trigonal Hf$_2$TaC$_3$ (P$\bar{3}$m1, no. 164); DFT (PBEsol); bulk modulus 285 GPa
MgGeN2 (P3m1); DFT (PBEsol); bulk modulus 140 GPa
monoclinic In$_2$SiGeO$_7$ (Cm, no. 8); MACE-MPA-0 (machine-learned potential); bulk modulus 129 GPa
Al6Ga2PAs7 (Cm); GFN1-xTB (tight binding); bulk modulus 65 GPa
monoclinic Ga$_5$AlN$_6$ (Cm, no. 8); SevenNet-l3i5 (machine-learned potential); bulk modulus 176 GPa
orthorhombic ordered Hf$_{0.5}$Zr$_{0.25}$Ti$_{0.25}$NBr (Fmm2, no. 42); MACE-MPA-0+D3(BJ) (machine-learned potential); bulk modulus 44 GPa
tetragonal Ba$_2$ZrSnO$_6$ (P4/mmm, no. 123); rigid-ion Morse (force field); bulk modulus 166 GPa
orthorhombic MgTiB$_4$ (Immm, no. 71); DFT (PBE); bulk modulus 197 GPa